{"formula": "(101) LaZnPO surface", "sg": "No. 129", "case": "top layer P, then ZnO, from the bulk band edges", "xc": "HSE06", "ionization potential [eV]": 4.99}
{"formula": "orthorhombic PtSi", "case": "dilute solid solution of indium", "xc": "r2SCAN", "remark": "it replaces Si; with a chemical potential of -0.44 eV for the replaced atom", "heat of solution from its element [eV]": -0.23}
{"formula": "(10-11) huntite-type HoAl3(BO3)4 surface", "case": "top layer O, then O and B, from the bulk band edges", "xc": "r2SCAN", "remark": "4f levels left out", "ionization potential [eV]": 7.83}
{"formula": "hafnium sulfide (HfS2)", "sg": "No. 194", "case": "Li_i", "xc": "r2SCAN+rVV10 with HSE06 band edges", "transition level above valence band (+1/0) [eV]": 1.85, "transition level below conduction band (+1/0) [eV]": 0.03}
{"formula": "C12H10O2PbS2", "sg": "P21/c", "case": "(102) surface, ending in H over 2 H, from the bulk band edges", "xc": "HSE06", "electron affinity [eV]": 3.45}
{"formula": "cesium molybdenum sulfide (Cs2MoS4)", "sg": "No. 62", "case": "(100) surface plane, top layer CsS, then CsS2", "xc": "r2SCAN+rVV10", "calculated gap at face [eV]": 1.97}
{"formula": "2H-WS2", "case": "small hole polaron", "xc": "r2SCAN+rVV10", "remark": "no self-trapped carrier was found", "trapping energy [eV]": 0.00}
{"formula": "sapphire (Al2O3)", "case": "C_O-Zr_Al associate", "xc": "PBE0", "remark": "C_O–Zr_Al(+5) may not be converged; the host may rearrange around C_O–Zr_Al(+5); C_O(+4) may not be converged", "binding energy (positive if they attract) (C_O(+4) + Zr_Al(+1) → C_O–Zr_Al(+5)) [eV]": -1.25}